Relaxed structures from a DFT study of these cases:
- C on O's site with added H near the interface of amorphous Al2O3 on amorphous InGaZn4O7
- C on O's site near the interface of amorphous Al2O3 on amorphous InGaZn4O7

They can include metastable forms and reference structures, such as a clean host or a free molecule. Learned potentials proposed many of the starting structures, and made any amorphous part.

A periodic cell (Al52CGa11HIn11O154Zn44, charge +7), relaxed in r2SCAN:
274
Lattice="11 0 0 0 11 0 0 0 25.5228" pbc="T T T"
O 2.194 0.307 0.064
Zn 0.594 1.394 0.072
O 5.479 3.848 0.098
Zn 3.516 4.301 0.051
O 8.564 7.684 0.228
O 0.359 9.52 0.232
Al 10.576 4.529 0.305
Ga 6.71 0.519 0.431
In 7.465 5.803 0.531
Zn 5.201 8.775 0.478
Zn 10.591 7.75 0.555
O 3.304 8.758 0.735
O 7.08 9.749 0.716
Zn 8.694 2.334 1.337
O 3.092 5.734 1.261
O 6.085 7.248 1.55
O 10.427 1.419 1.744
O 3.978 1.816 1.666
Zn 10.86 10.469 1.853
O 7.75 4.037 1.96
O 6.865 1.432 2.054
In 5.707 3.249 2.131
O 10.778 4.341 2.104
In 7.854 8.389 2.143
Zn 1.332 5.688 2.178
Zn 4.5 6.481 2.364
O 0.708 7.512 2.369
Zn 2.236 8.706 2.376
Ga 2.903 0.879 2.838
O 8.761 6.695 2.877
O 9.571 9.384 2.976
O 1.601 10.536 2.953
Zn 0.262 2.499 3.183
O 4.971 4.858 3.346
Zn 5.936 0.646 3.484
In 9.045 4.729 3.498
O 3.67 7.832 3.553
O 2.156 2.297 3.814
Zn 10.396 7.558 3.808
O 4.198 10.861 3.807
O 7.196 10.224 4.088
O 1.939 5.402 4.251
O 5.222 2.318 4.378
Ga 9.059 10.351 4.425
In 3.404 3.865 4.573
Zn 4.547 9.083 4.567
O 10.254 3.311 4.712
O 10.36 0.518 4.774
Zn 2.367 7.216 4.849
Zn 5.97 5.627 4.865
H 6.786 9.834 4.896
Zn 1.046 10.405 4.898
O 0.778 8.414 5.14
O 7.622 4.397 5.157
O 9.902 6.075 5.209
Zn 4.048 0.951 5.476
In 0.483 4.779 5.664
Zn 9.607 1.884 5.964
O 6.962 6.851 5.986
In 6.321 3 6.11
O 4.738 4.556 6.055
O 8.69 9.528 6.115
O 5.46 9.595 6.127
O 2.387 0.128 6.228
Ga 8.414 5.754 6.276
O 1.974 3.583 6.565
O 3.077 7.957 6.674
O 7.828 1.604 6.886
O 5.151 1.381 7.005
C 9.517 9.093 6.983
Zn 1.687 1.71 7.102
In 1.016 8.026 7.244
O 10.644 9.719 7.217
Zn 3.667 9.784 7.161
Zn 6.627 10.97 7.176
Zn 6.272 8.106 7.263
O 0.861 5.957 7.434
O 10.755 1.801 7.575
O 9.263 8.024 7.628
Zn 4.804 4.928 7.935
O 8.936 5.018 7.947
O 6.442 3.95 8.184
Ga 1.946 4.185 8.382
O 5.401 6.821 8.523
Zn 3.459 7.109 8.458
O 6.874 9.553 8.503
Zn 10.953 0.231 8.662
Zn 4.199 1.403 8.702
Zn 7.145 2.252 8.746
Zn 9.939 3.135 8.697
Zn 10.427 5.921 8.818
O 2.546 2.385 8.881
O 4.003 10.446 8.9
O 3.279 5.223 9.097
Zn 7.288 5.439 9.097
O 1.96 8.101 9.249
O 0.376 4.196 9.41
In 8.463 8.742 9.709
O 9.566 10.474 9.728
O 5.806 1.444 9.922
O 1.211 0.154 10.115
O 8.676 2.329 10.06
O 10.283 7.294 10.136
Zn 5.695 10.271 10.103
O 7.546 6.941 10.307
Zn 5.585 7.268 10.448
In 2.83 9.754 10.555
Ga 1.015 7.417 10.767
Ga 8.579 0.572 10.888
In 2.17 1.878 10.979
O 4.672 8.83 11.125
O 6.606 4.039 11.24
Zn 3.471 5.184 11.241
O 7.338 10.251 11.213
Ga 5.432 2.55 11.37
Zn 0.436 4.5 11.421
Zn 10.917 10.257 11.439
O 3.757 3.283 11.482
Ga 8.353 3.604 11.467
O 1.692 5.933 11.598
O 3.53 0.411 11.672
O 9.542 4.954 11.666
Zn 8.932 6.883 11.817
O 1.236 8.904 11.817
O 4.949 6.208 11.972
O 0.678 2.746 12.131
O 9.777 0.538 12.242
O 9.408 8.672 12.482
Zn 6.405 5.356 12.865
O 5.682 1.602 13.014
O 8.368 2.557 12.968
Zn 4.704 7.942 12.986
Zn 7.8 9.626 13.076
Ga 10.194 2.082 13.241
Al 4.143 0.572 13.309
O 8.016 6.263 13.588
Zn 0.046 8.557 13.551
Zn 9.689 5.372 13.882
O 2.983 7.606 13.854
Zn 4.256 3.362 14.044
O 6.368 8.375 14.037
O 3.215 1.737 14.124
Ga 6.992 2.349 14.206
Zn 1.586 2.708 14.178
O 2.64 4.497 14.188
O 0.257 6.679 14.198
O 4.229 10.027 14.225
O 6.13 4.061 14.312
Al 2.075 6.175 14.293
O 0.252 1.276 14.421
O 10.426 3.726 14.361
O 7.177 10.716 14.564
O 1.181 9.653 14.685
Al 2.825 9.029 14.898
Al 7.542 7.357 14.99
Al 5.755 9.809 15.237
Al 0.323 10.978 15.523
O 7.745 1.898 15.804
O 9.081 7.805 15.801
O 9.659 10.428 15.91
Al 8.081 0.19 16.002
O 4.257 5.68 15.996
O 4.529 3.233 16.133
Al 10.705 3.755 16.105
Al 5.841 4.789 16.073
O 1.765 6.057 16.082
Al 0.095 6.771 16.069
O 1.45 3.245 16.238
Al 2.932 4.382 16.202
O 6.736 6.389 16.174
O 5.295 0.164 16.522
O 10.046 5.41 16.512
O 3.158 8.553 16.53
O 6.388 8.905 16.65
O 0.899 0.479 17.022
O 7.34 4.166 16.965
O 0.312 8.255 17.042
Al 9.697 8.993 16.961
Al 4.795 1.779 17.119
O 9.804 2.85 17.236
Al 1.557 1.958 17.527
Al 8.515 5.355 17.525
Al 3.462 6.442 17.456
Al 7.904 2.547 17.561
O 7.687 0.01 17.736
Al 6.369 7.454 17.78
Al 1.921 8.71 17.785
O 3.238 1.545 17.939
O 3.025 4.701 17.96
Al 6.035 10.23 17.958
O 6.112 2.349 18.216
O 4.998 6.508 18.425
O 7.748 6.602 18.527
O 2.405 7.253 18.609
O 9.435 9.433 18.661
O 2.175 10.06 18.849
O 1.037 2.912 18.92
O 8.745 1.893 19.11
Al 10.153 3.062 19.104
O 9.126 4.563 19.066
O 5.894 8.799 19.052
Al 8.892 0.132 19.248
O 5.046 0.125 19.296
Al 3.286 0.36 19.261
Al 2.434 4.142 19.498
Al 5.688 3.103 19.738
O 1.089 5.307 20.045
Al 9.949 8.468 20.03
O 3.885 3.103 20.133
O 6.404 4.7 20.072
Al 8.124 5.596 20.121
Al 5.14 5.939 20.1
O 0.672 8.399 20.161
O 10.667 0.238 20.3
Al 1.965 6.974 20.313
Al 1.167 10.129 20.4
O 9.272 6.968 20.465
Al 4.957 8.668 20.568
O 7.713 10.791 20.572
O 3.511 5.62 20.657
Al 6.058 0.331 20.798
O 2.441 0.4 20.832
O 10.471 3.055 20.954
O 3.226 8.382 20.98
O 5.854 2.041 21.163
O 5.726 7.18 21.257
Al 0.487 4.415 21.407
O 9.475 9.176 21.622
Al 10.705 1.45 21.656
O 5.265 10.003 21.673
Al 4.223 2.611 21.859
O 2.089 3.793 22.047
O 8.29 5.507 22.012
O 1.752 6.668 22.161
Al 8.943 7.212 22.183
Al 8.365 10.485 22.24
O 1 9.935 22.416
O 9.205 1.116 22.516
Al 3.189 5.361 22.473
Al 2.346 0.296 22.61
Al 2.765 8.202 22.71
O 4.622 4.109 22.797
O 3.929 1.173 22.874
O 1.029 1.56 22.953
O 10.737 4.826 22.973
O 7.604 7.924 23.032
O 6.853 0.267 23.091
Al 5.892 7.298 23.114
Al 10.535 9.203 23.131
Al 8.925 4.526 23.285
O 4.06 6.964 23.322
O 10.344 7.443 23.297
O 7.484 3.37 23.36
Al 5.077 10.551 23.405
Al 7.875 1.669 23.519
O 3.247 9.86 23.554
Al 1.568 3.258 23.723
Al 0.743 6.35 23.72
Al 5.982 4.22 23.918
O 9.063 9.9 23.928
O 2.263 5.14 24.098
O 6.377 5.905 24.209
O 1.744 7.964 24.247
O 5.806 8.898 24.177
Al 7.764 8.857 24.574
O 2.894 2.72 24.789
O 0.292 3.161 25.016
O 5.076 0.37 25.121
O 8.985 4.716 25.072
Al 2.102 9.548 25.121
O 8.074 1.492 25.245
Zn 3.096 6.859 25.173
Al 3.639 1.335 25.481
O 0.319 6.065 25.503

A periodic cell (Al52CGa11HIn11O154Zn44, charge +7), relaxed in r2SCAN:
274
Lattice="11 0 0 0 11 0 0 0 25.5228" pbc="T T T"
O 5.513 3.909 0.007
Zn 3.542 4.35 0.003
O 2.236 0.341 0.081
Zn 0.603 1.367 0.093
O 8.62 7.707 0.187
Al 10.619 4.548 0.28
In 7.508 5.82 0.44
O 0.429 9.571 0.38
Ga 6.716 0.521 0.464
Zn 5.274 8.755 0.481
Zn 10.661 7.789 0.574
O 3.377 8.777 0.727
O 7.135 9.758 0.724
O 3.146 5.777 1.236
Zn 8.731 2.277 1.394
O 6.15 7.192 1.49
O 4.04 1.913 1.653
O 10.497 1.419 1.8
O 7.82 4.063 1.913
O 6.872 1.49 2.046
In 5.76 3.319 1.986
Zn 10.966 10.484 2.026
O 10.878 4.377 2.077
In 7.925 8.358 2.123
Zn 1.413 5.732 2.191
Zn 4.558 6.489 2.354
O 0.821 7.568 2.361
Zn 2.396 8.682 2.402
O 8.963 6.733 2.801
Ga 3.135 0.936 2.937
Zn 0.455 2.642 3.026
O 1.827 10.553 3.046
O 9.645 9.542 3.214
O 5.022 4.822 3.289
In 9.104 4.755 3.446
O 3.859 7.884 3.608
O 4.556 0.01 3.803
Zn 6.275 1.028 3.784
O 2.242 2.337 3.79
Zn 10.523 7.616 3.805
O 7.083 9.037 4.051
O 2.045 5.402 4.244
Zn 5.03 9.19 4.346
Ga 8.525 10.245 4.453
O 10.306 3.225 4.597
In 3.514 3.854 4.628
O 7.983 0.93 4.723
O 5.216 2.43 4.716
H 7.152 8.232 4.732
Zn 5.996 5.689 4.772
Zn 2.631 7.15 4.928
Zn 1.626 10.075 4.915
O 7.658 4.586 5.116
O 10.021 6.05 5.102
O 0.938 8.312 5.144
In 0.544 4.692 5.574
Zn 4.389 0.83 5.661
O 6.997 7.139 5.709
Zn 9.389 1.934 5.782
O 4.801 4.774 6.061
Ga 8.474 6.043 6.128
O 2.623 0.11 6.212
O 5.364 9.619 6.223
In 6.477 3.212 6.286
O 8.879 10.029 6.319
O 2.064 3.549 6.507
O 3.054 7.826 6.772
C 9.748 9.251 6.872
Zn 1.732 1.669 6.955
O 9.545 8.026 7.087
O 5.542 1.359 7.203
Zn 3.655 9.637 7.23
O 10.904 9.746 7.221
O 10.814 1.616 7.253
O 8.196 2.34 7.297
In 0.957 7.836 7.261
Zn 6.157 8.051 7.251
Zn 6.66 10.774 7.261
O 0.803 5.765 7.441
O 8.655 5.444 7.836
Zn 4.628 4.893 7.953
Ga 1.817 4.125 8.338
Zn 9.756 2.831 8.442
O 6.25 3.988 8.352
O 5.362 6.798 8.543
O 6.94 9.38 8.538
Zn 10.997 0.241 8.597
Zn 3.411 7.053 8.567
Zn 4.206 1.359 8.699
O 2.538 2.338 8.824
Zn 10.278 5.743 8.775
Zn 6.984 2.285 8.894
O 4.011 10.408 8.934
Zn 7.136 5.569 9.034
O 3.135 5.164 9.124
O 0.143 3.962 9.25
O 1.925 8.082 9.26
O 9.568 10.492 9.675
In 8.497 8.72 9.828
O 10.226 7.296 9.922
O 5.712 1.385 10.043
O 1.201 0.141 10.091
O 8.618 2.282 10.127
Zn 5.674 10.241 10.158
O 7.472 6.952 10.39
Zn 5.539 7.267 10.497
In 2.796 9.722 10.577
Ga 0.9 7.391 10.701
Ga 8.567 0.552 10.875
In 2.144 1.858 10.944
O 4.633 8.822 11.171
O 7.339 10.213 11.203
O 6.535 3.985 11.337
Zn 0.313 4.402 11.271
Zn 3.365 5.157 11.275
Zn 10.925 10.301 11.402
Ga 5.354 2.526 11.452
O 3.677 3.258 11.511
Ga 8.294 3.573 11.474
O 1.539 5.861 11.468
O 9.473 4.945 11.638
O 3.431 0.374 11.74
O 1.151 8.862 11.778
Zn 8.802 6.812 11.87
O 4.862 6.177 11.985
O 0.612 2.701 12.077
O 9.716 0.458 12.28
O 9.353 8.598 12.415
Zn 6.328 5.327 12.882
O 8.349 2.547 12.999
Zn 4.672 7.909 13.02
O 5.617 1.575 13.083
Zn 7.798 9.616 13.076
Ga 10.161 2.039 13.227
Al 4.069 0.552 13.363
Zn 0.017 8.531 13.498
O 7.967 6.202 13.627
O 2.926 7.582 13.836
Zn 9.671 5.331 13.869
O 6.345 8.353 14.039
Zn 1.544 2.723 14.148
Zn 4.221 3.332 14.097
O 3.165 1.721 14.2
Ga 6.963 2.345 14.22
O 2.611 4.492 14.167
O 0.213 6.666 14.177
O 10.438 3.7 14.348
O 6.092 4.045 14.34
Al 2.024 6.157 14.3
O 4.193 9.996 14.256
O 0.251 1.249 14.387
O 7.168 10.691 14.562
O 1.146 9.617 14.672
Al 2.787 8.991 14.903
Al 7.518 7.337 14.997
Al 5.74 9.797 15.236
Al 0.311 10.962 15.501
O 7.724 1.886 15.81
O 9.07 7.793 15.79
O 9.643 10.421 15.895
Al 8.066 0.182 15.996
O 4.224 5.689 15.976
Al 0.037 6.771 16.047
Al 10.69 3.748 16.097
Al 5.808 4.785 16.088
O 1.705 6.036 16.07
O 1.432 3.24 16.235
O 4.505 3.246 16.164
Al 2.894 4.396 16.205
O 6.712 6.381 16.189
O 5.286 0.16 16.521
O 10.005 5.395 16.486
O 3.125 8.492 16.532
O 6.387 8.902 16.648
O 0.889 0.466 17
O 7.314 4.155 16.971
O 0.286 8.241 17.041
Al 9.681 8.993 16.95
Al 4.783 1.777 17.122
O 9.79 2.839 17.228
Al 3.458 6.472 17.441
Al 1.544 1.945 17.509
Al 8.491 5.345 17.515
Al 7.891 2.536 17.561
O 7.681 0.014 17.734
Al 6.365 7.455 17.781
Al 1.889 8.692 17.795
O 3.225 1.54 17.935
O 3.008 4.727 17.949
Al 6.033 10.232 17.957
O 6.102 2.34 18.22
O 4.993 6.509 18.414
O 7.746 6.603 18.519
O 2.4 7.248 18.614
O 9.428 9.441 18.647
O 2.173 10.058 18.831
O 1.029 2.911 18.902
O 5.892 8.801 19.047
O 8.74 1.896 19.112
Al 10.147 3.062 19.095
O 9.124 4.564 19.055
Al 8.889 0.135 19.244
Al 3.284 0.354 19.249
O 5.041 0.12 19.294
Al 2.42 4.14 19.466
Al 5.681 3.12 19.731
Al 9.953 8.469 20.004
O 3.877 3.134 20.108
O 6.403 4.715 20.068
O 1.101 5.303 20.055
Al 8.128 5.599 20.109
Al 5.141 5.959 20.095
O 0.674 8.398 20.135
O 10.679 0.242 20.291
Al 1.981 6.976 20.318
O 9.264 6.978 20.445
Al 1.178 10.126 20.39
Al 4.957 8.693 20.566
O 7.71 10.805 20.568
O 3.515 5.66 20.662
O 2.447 0.41 20.817
Al 6.054 0.352 20.795
O 10.48 3.056 20.948
O 3.226 8.416 20.974
O 5.836 2.06 21.153
O 5.733 7.204 21.245
Al 0.516 4.396 21.407
Al 10.716 1.45 21.646
O 9.489 9.195 21.584
O 5.276 10.022 21.679
Al 4.192 2.643 21.841
O 8.317 5.503 21.997
O 2.123 3.782 22.051
O 1.763 6.7 22.166
Al 8.945 7.21 22.163
Al 8.378 10.493 22.227
O 1.045 9.905 22.38
O 9.221 1.122 22.512
Al 3.206 5.397 22.468
Al 2.372 0.305 22.597
Al 2.75 8.256 22.708
O 4.637 4.147 22.753
O 3.939 1.196 22.856
O 1.04 1.55 22.944
O 10.777 4.811 22.972
O 7.625 7.975 22.998
O 6.881 0.27 23.101
Al 5.906 7.346 23.093
Al 10.558 9.191 23.061
O 7.522 3.365 23.34
Al 8.967 4.51 23.255
O 4.067 7.015 23.318
O 10.358 7.439 23.253
Al 5.096 10.576 23.413
Al 7.907 1.664 23.543
O 3.263 9.892 23.566
Al 1.583 3.248 23.723
Al 0.759 6.367 23.713
Al 6.022 4.251 23.832
O 9.129 9.909 23.907
O 2.281 5.17 24.087
O 6.421 5.933 24.126
O 5.841 8.926 24.177
O 1.733 8.018 24.263
Al 7.811 8.89 24.557
O 2.931 2.75 24.771
O 0.321 3.147 25.029
O 9.032 4.727 25.032
O 5.099 0.406 25.121
Zn 3.125 6.909 25.154
Al 2.135 9.584 25.166
O 8.098 1.485 25.27
Al 3.667 1.375 25.492
O 0.338 6.096 25.489

A periodic cell (Al52CGa11HIn11O154Zn44, charge +7), relaxed in HSE06:
274
Lattice="11 0 0 0 11 0 0 0 25.5228" pbc="T T T"
Zn 3.533 4.289 0.046
O 2.193 0.311 0.123
Zn 0.564 1.354 0.107
O 5.478 3.821 0.098
O 8.586 7.708 0.213
Ga 6.728 0.505 0.348
Al 10.604 4.549 0.288
O 0.365 9.562 0.305
Zn 5.212 8.757 0.427
In 7.517 5.834 0.538
Zn 10.598 7.783 0.555
O 7.111 9.743 0.605
O 3.314 8.764 0.741
Zn 8.674 2.331 1.295
O 3.107 5.735 1.253
O 6.079 7.221 1.48
O 3.989 1.81 1.676
O 10.406 1.421 1.872
O 6.861 1.41 1.969
O 7.775 4.013 1.954
Zn 10.882 10.432 1.97
In 5.736 3.219 2.123
O 10.83 4.393 2.092
In 7.796 8.395 2.121
Zn 1.381 5.747 2.203
Zn 4.52 6.469 2.358
O 0.78 7.569 2.389
Zn 2.369 8.703 2.444
O 8.754 6.663 2.742
Ga 2.942 0.889 2.884
Zn 0.387 2.699 3.066
O 9.584 9.381 3.098
O 1.612 10.543 3.057
O 4.969 4.81 3.313
Zn 5.967 0.565 3.384
In 9.049 4.74 3.469
H 9.339 1.209 3.598
O 3.846 7.861 3.624
O 6.868 9.736 3.643
O 2.185 2.344 3.776
Zn 10.421 7.583 3.767
O 4.203 10.846 3.801
O 2.018 5.419 4.273
Ga 8.512 10.176 4.328
O 8.879 0.959 4.416
O 5.346 2.264 4.377
Zn 5.105 9.08 4.39
In 3.448 3.837 4.578
O 10.316 3.312 4.697
Zn 5.949 5.625 4.818
Zn 2.588 7.198 4.931
Zn 1.428 10.141 4.962
O 7.642 4.465 5.14
O 9.937 6.108 5.101
O 0.887 8.307 5.219
Zn 4.249 0.798 5.514
In 0.516 4.793 5.616
O 6.899 7.001 5.793
Zn 9.512 1.993 6.016
O 4.772 4.549 6.033
O 8.649 9.455 6.037
In 6.369 3.018 6.112
Ga 8.381 5.95 6.114
O 5.39 9.71 6.205
O 2.472 0.13 6.261
O 2.015 3.595 6.536
O 10.627 10.303 6.644
C 9.72 9.421 6.734
O 3.077 7.894 6.772
O 7.817 1.655 7.022
O 5.172 1.457 7.057
Zn 1.756 1.739 7.051
Zn 6.229 8.155 7.202
Zn 3.672 9.734 7.201
Zn 6.633 10.993 7.2
In 0.996 7.888 7.288
O 10.806 1.794 7.521
O 0.84 5.829 7.456
O 9.867 8.448 7.563
O 8.77 5.561 7.837
Zn 4.793 4.887 7.925
O 6.466 4.001 8.188
Ga 1.921 4.211 8.351
Zn 0.052 0.114 8.535
O 5.445 6.829 8.524
Zn 3.489 7.097 8.527
O 6.954 9.518 8.482
Zn 4.199 1.398 8.725
Zn 7.118 2.326 8.812
Zn 10.354 5.799 8.829
O 2.537 2.406 8.883
O 4.03 10.438 8.94
Zn 10.212 2.735 9.04
Zn 7.213 5.636 8.966
O 3.283 5.21 9.079
O 1.948 8.106 9.246
O 0.358 4.162 9.435
In 8.554 8.729 9.625
O 9.622 10.488 9.668
O 5.801 1.449 9.969
O 1.238 0.159 10.06
O 8.678 2.308 10.131
O 10.279 7.282 10.073
Zn 5.737 10.252 10.101
O 7.559 7.027 10.339
Zn 5.623 7.303 10.489
In 2.848 9.761 10.573
Ga 0.991 7.424 10.742
Ga 8.608 0.53 10.877
In 2.183 1.884 10.976
O 4.672 8.843 11.147
O 7.383 10.225 11.195
O 6.591 3.993 11.335
Zn 3.475 5.179 11.252
Ga 5.417 2.525 11.425
Zn 10.956 10.275 11.403
O 3.747 3.274 11.499
Ga 8.339 3.608 11.527
Zn 0.426 4.517 11.478
O 1.685 5.936 11.531
O 3.479 0.41 11.727
O 9.527 4.96 11.688
Zn 8.898 6.896 11.837
O 1.242 8.904 11.795
O 4.951 6.215 11.981
O 0.653 2.724 12.092
O 9.804 0.529 12.223
O 9.442 8.654 12.508
Zn 6.388 5.345 12.902
O 8.383 2.546 13.018
Zn 4.692 7.942 13.007
O 5.662 1.586 13.068
Zn 7.823 9.61 13.08
Ga 10.203 2.064 13.243
Al 4.117 0.571 13.353
O 8.008 6.254 13.622
Zn 0.082 8.545 13.563
Zn 9.694 5.386 13.937
O 2.984 7.604 13.899
O 6.368 8.375 14.049
Zn 4.244 3.352 14.103
O 3.2 1.739 14.165
Ga 6.99 2.342 14.236
Zn 1.573 2.71 14.22
O 2.632 4.498 14.229
O 0.286 6.676 14.248
O 4.225 10.025 14.262
O 0.246 1.269 14.436
O 10.462 3.729 14.368
O 6.115 4.045 14.35
Al 2.106 6.177 14.389
O 7.195 10.699 14.58
O 1.191 9.66 14.712
Al 2.826 9.029 14.942
Al 7.525 7.355 15.017
Al 5.768 9.807 15.247
Al 0.324 10.979 15.545
O 7.735 1.884 15.834
O 9.059 7.8 15.828
O 9.66 10.425 15.927
Al 8.077 0.18 16.025
O 4.237 5.666 16.021
Al 10.708 3.754 16.118
Al 5.829 4.781 16.101
Al 0.098 6.764 16.104
O 4.525 3.226 16.182
O 1.764 6.051 16.154
O 6.705 6.384 16.188
O 1.448 3.244 16.271
Al 2.938 4.359 16.254
O 5.305 0.162 16.536
O 10.034 5.406 16.514
O 3.14 8.529 16.566
O 6.374 8.894 16.662
O 0.89 0.492 17.04
O 7.335 4.162 16.972
Al 9.688 8.989 16.968
O 0.299 8.247 17.065
Al 4.801 1.765 17.159
O 9.8 2.864 17.248
Al 8.51 5.343 17.538
Al 3.443 6.433 17.482
Al 1.553 1.958 17.556
Al 7.906 2.55 17.576
Al 6.352 7.443 17.793
Al 1.905 8.687 17.818
O 7.684 10.987 17.751
O 3.233 1.536 17.959
O 3.029 4.692 18
Al 6.033 10.217 17.968
O 6.119 2.352 18.242
O 4.983 6.504 18.444
O 7.733 6.586 18.53
O 2.395 7.238 18.641
O 9.434 9.427 18.663
O 1.033 2.915 18.941
O 2.165 10.048 18.859
O 8.755 1.881 19.104
Al 10.151 3.058 19.114
O 9.113 4.553 19.075
O 5.878 8.791 19.062
O 5.039 0.126 19.29
Al 8.891 0.121 19.254
Al 3.278 0.343 19.269
Al 2.433 4.142 19.534
Al 5.683 3.108 19.757
Al 9.945 8.452 20.018
O 6.393 4.704 20.087
O 1.087 5.3 20.08
Al 8.113 5.588 20.124
Al 5.128 5.94 20.117
O 3.886 3.109 20.155
O 0.665 8.389 20.165
O 10.659 0.231 20.297
Al 1.964 6.966 20.343
Al 1.155 10.122 20.406
O 9.254 6.962 20.453
Al 4.949 8.664 20.581
O 7.701 10.793 20.568
O 3.504 5.617 20.684
Al 6.049 0.336 20.793
O 2.422 0.4 20.826
O 10.47 3.048 20.961
O 3.221 8.377 21.001
O 5.854 2.043 21.173
O 5.714 7.18 21.271
Al 0.488 4.396 21.431
Al 10.707 1.439 21.65
O 9.454 9.166 21.592
O 5.247 10.018 21.661
Al 4.223 2.616 21.874
O 8.301 5.5 22.009
O 2.089 3.783 22.068
O 1.752 6.669 22.184
Al 8.929 7.207 22.169
Al 8.365 10.486 22.227
O 0.988 9.939 22.39
O 9.199 1.115 22.489
Al 3.183 5.358 22.497
Al 2.338 0.296 22.601
Al 2.764 8.204 22.731
O 4.622 4.108 22.818
O 3.918 1.168 22.855
O 1.019 1.552 22.958
O 10.737 4.803 22.997
O 7.603 7.916 23.035
O 6.856 0.263 23.087
Al 5.887 7.292 23.125
Al 10.532 9.186 23.07
Al 8.921 4.532 23.296
O 4.048 6.954 23.343
O 10.343 7.434 23.26
O 7.488 3.377 23.366
Al 5.058 10.552 23.392
Al 7.877 1.674 23.484
O 3.218 9.874 23.564
Al 1.563 3.239 23.741
Al 0.734 6.35 23.716
Al 5.987 4.222 23.936
O 9.09 9.895 23.89
O 2.251 5.133 24.113
O 5.776 8.898 24.124
O 6.396 5.901 24.218
O 1.718 7.992 24.256
Al 7.787 8.867 24.555
O 2.892 2.704 24.795
O 5.066 0.376 25.097
O 0.301 3.136 25.061
O 9.002 4.714 25.08
O 8.115 1.478 25.2
Zn 3.056 6.864 25.179
Al 2.09 9.561 25.158
Al 3.638 1.331 25.502
O 0.317 6.095 25.497
